orthorhombic ZrMo₂O₈, +2% uniaxial deformation along [001] by r²SCAN => energy relative to the unstrained cell 1.865 meV/atom, uniaxial stress, positive in tension 1.598 GPa